First-principles data

Calculations on a vacant aluminum site paired with silicon at the aluminum position in w-AlN (in the q = -2 charge state) with r2SCAN yield a Bader charge of N (one atom 3.2 Å from the defect's centre) of -2.39 e, a Bader charge of Al (mean over 2 atoms 3.4 Å from the defect's centre) of 2.40 e, a Bader charge of N (one atom 3.5 Å from the defect's centre) of -2.32 e, a Bader charge of Al (one atom 4.0 Å from the defect's centre) of 2.39 e, a Bader charge of Al (mean over 3 atoms 4.1 Å from the defect's centre) of 2.40 e and a Bader charge of Al (one atom 4.6 Å from the defect's centre) of 2.40 e.
Calculations on an N atom (bonded to 2 C and Ta, and to Ru of the surface; one of 3 alike) of intact adsorbed Ta(NMe2)5 on clean Ru(0001) surface (adsorbate coverage of 0.99 per nm²) with r2SCAN on r2SCAN+rVV10 geometries (remark: at best metastable, as a reacted form is lower) yield a Bader charge of N (ground state) of -1.18 e, a Bader charge of N (with the core hole, counting its charge) of -1.16 e, an adsorbate's gain of Bader electrons with the core hole (which overstates the charge transfer) of 0.71 and a range of the initial-state N 1s shifts over the like atoms (highest less lowest) of 0.35 eV.
Calculations on an N atom (bonded to 2 C, and to Si of the surface) of intact adsorbed imidazole on dried amorphous SiO2, with strained, exposed Si and 1.4 free OH per nm² (coverage 0.69 per nm²) with r2SCAN on r2SCAN+rVV10 geometries (remark: one small patch, and a learned potential made the glass; the surface is metastable, as it has a lower form) yield a Bader charge of N (ground state) of -1.48 e, a Bader charge of N (with the core hole, counting its charge) of -1.28 e and an adsorbate's gain of Bader electrons with the core hole (which overstates the charge transfer) of 0.12.
Calculations on a surface N atom (bonded to H and Si, and to Si of the adsorbate; donating an H bond to N; level with the adsorbate-free surface's top heavy atom) beside the adsorbed product of the step N-SiCl3* + H → N-SiCl2* + HCl (earlier: SiCl4 binds at N-H and loses Cl as HCl) on β-Si₃N₄(0001) termination carrying 6.0 NH₂ + 6.0 NH per nm² (adsorbate coverage of 0.67 per nm²) with r2SCAN on r2SCAN+rVV10 geometries (remark: the product may have lower forms) yield a Bader charge of N (ground state) of -2.01 e and a Bader charge of N (with the core hole, counting its charge) of -1.61 e.
With r2SCAN, we obtain for a gallium interstitial paired with phosphorus at the nitrogen position in wurtzite GaN in P6₃mc (in the q = +1 charge state) a Bader charge of N (one atom 4.1 Å from the defect's centre) of -1.60 e.